* Hf6VZn5 [Cmmm], (010) surface, 6.9 Å film: GGA-PBEsol density of states within about 0.2 eV of the Fermi energy 1.088 states/eV per atom, largest local spin magnetic moment μ_spin 0.000 μB
* C5HfTa3W [#107], (110) surface, 8.9 Å film: HSE12s density of states within about 0.2 eV of the Fermi energy 0.258 states/eV per atom
* Ag2AlBa [#194], (10-10) surface, 4.0 Å film: HSE03+SOC density of states within about 0.2 eV of the Fermi energy 0.728 states/eV per atom
* Mg2Rh [#189]: OFR2 density of states within about 0.2 eV of the Fermi energy 0.352 states/eV per atom
* ScAl2 [P63/mmc], (10-10) surface, 9.2 Å film: HISS density of states within about 0.2 eV of the Fermi energy 0.529 states/eV per atom
* LuPdAl [P-62m], (10-10) surface, 6.2 Å film: HSE (remark: doubtful) density of states within about 0.2 eV of the Fermi energy 0.726 states/eV per atom
* Mg2NiGa3, (010) film, about 8 Å thick (on the ordered crystal's own axes): GGA-PBEsol (remark: doubtful) density of states within about 0.2 eV of the Fermi energy 0.393 states/eV per atom
* Cu2Sc2Sn [#65]: vdW-DF3-opt1 density of states within about 0.2 eV of the Fermi energy 0.785 states/eV per atom